DFT results

InAl3P4 (P-43m), Ca replacing In (CaIn), ordered alloy by HSE06 (remark: not converged with the cell's size; a lower state may be missing; not checked against measurements) -> ZPL energy for electron capture by the 0 charge state 2.01 eV, structural relaxation energy after a defect of charge 0 captures an electron 0.28 eV, mean energy of the phonons coupled to electron capture by a center of charge 0 34 meV, lower bound on the Huang–Rhys factor S for electron capture in charge state 0 8.3, classical barrier for nonradiative electron capture in the 0 charge state 2.64 eV, PL band maximum ħω_max for radiative capture of a CBM electron in charge state 0 1.73 eV
luzonite Ga3AlAs4 (P-43m), F replacing As (FAs), ordered alloy by r2SCAN with HSE06 band edges -> zero-phonon energy for hole capture at a centre of charge +1 0.88 eV, E_rel (h⁺ capture at q = +1) 0.68 eV, mean phonon energy Eph for capture of a hole by the +1 charge state 16 meV, lower-bound Huang-Rhys factor for capture of a hole by the defect with charge +1 41.1, ΔEb (classical, nonradiative hole capture, q = +1) 0.02 eV
2H-MoTe2 (P63/mmc), H interstitial defect (H_i) by r2SCAN+rVV10 with HSE06 band edges -> zero-phonon energy for hole capture at a centre of charge 0 0.99 eV, E_rel (h⁺ capture at q = 0) 0.31 eV, mean phonon energy Eph for capture of a hole by the 0 charge state 20 meV, lower-bound Huang-Rhys factor for capture of a hole by the defect with charge 0 15.8, ΔEb (classical, nonradiative hole capture, q = 0) 0.37 eV, emission linewidth at 300 K for hole capture by the 0 charge state 0.30 eV
zircon (ZrSiO4), Li replacing Si (LiSi) by r2SCAN with HSE06 band edges + a polaron self-interaction correction (remark: an unsure finite-size correction) -> ZPL energy for electron capture by the -2 charge state 4.26 eV, structural relaxation energy after a defect of charge -2 captures an electron 1.51 eV, mean energy of the phonons coupled to electron capture by a center of charge -2 64 meV, lower bound on the Huang–Rhys factor S for electron capture in charge state -2 23.4, classical barrier for nonradiative electron capture in the -2 charge state 1.26 eV, emission FWHM at 300 K for electron capture in charge state -2 0.80 eV
HfO2 (P42/nmc), Co on Hf's site by HSE06 (remark: this method missed its lab check on levels) -> ZPL energy for electron capture by the -1 charge state 4.24 eV, structural relaxation energy after a defect of charge -1 captures an electron 1.25 eV, mean energy of the phonons coupled to electron capture by a center of charge -1 64 meV, lower bound on the Huang–Rhys factor S for electron capture in charge state -1 19.5, classical barrier for nonradiative electron capture in the -1 charge state 1.79 eV, PL band maximum ħω_max for radiative capture of a CBM electron in charge state -1 2.99 eV